Crystal	Symmetry	System	Functional	Remark	Result
Mg6Pt5Au	P2/m	Ca substituting for Mg (next to 2 Au, 4 Mg and 6 Pt), 1 in 12	SOGGA11	doubtful: it includes the strain energy of another functional's geometry	substitution energy 1.17 eV
hexagonal YNi3Si2	No. 194	La(Y), 16.7% La doping	DFT (r2SCAN)	-	lattice constant a 3.918 Å; lattice constant c 13.00 Å; mean distance from the doped site to its 14 nearest neighbours 3.139 Å; change in volume per atom 1.444 %
tetragonal SnSi2As4	No. 111	As(Sn)^{0}, 28-atom simulation cell	hybrid DFT (HSE06)	-	calculated gap between filled and empty levels 0.000 eV
cubic MgZrPd2	No. 225	-	hybrid DFT (HSE06)	-	calculated band gap 0.00 eV
tetragonal Y5Zn2Bi	No. 140	Li(Zn), 1/8 substitution	DFT (PBEsol)	-	density of states within about 0.4 eV of the Fermi level 0.976 states/eV per atom
ZrPtSSe3	-	Sn substituting for Zr in a sheet, 1 in 6	BLYP	doubtful	ionization potential 5.43 eV
trigonal ZrSn4S4Se6	No. 156	Sb(Se) (site 4 of 6), 1/18 substitution	r²SCAN+D3(BJ)	-	substitution energy 1.88 eV
hexagonal calcium zinc oxysulfide (11-20)	No. 186	7.5 Å thick film	DFT (r2SCAN)	-	surface energy 0.83 J/m²
Cr2MoVN4	P-6m2	(11-20) surface, 4.1 Å film	MACE-MPA-0 (machine-learned potential)	-	surface energy 1.90 J/m²
monoclinic ordered In0.625Ga0.375P0.5As0.5	No. 8	-	LAK	-	calculated band gap 1.09 eV
orthorhombic BaLa3Sr4Zn2	No. 38	-	DFT (PBEsol)	-	density of states within about 0.4 eV of the Fermi level 1.259 states/eV per atom; energy of mixing from Ba2Sr2Zn and La2Sr2Zn in the I4/mmm structure 12.65 meV/atom
In6GaAs7	P1	-	hybrid DFT (HSE06)	-	calculated widest gap near the Fermi level 0.492 eV; calculated gap between filled and empty levels 0.492 eV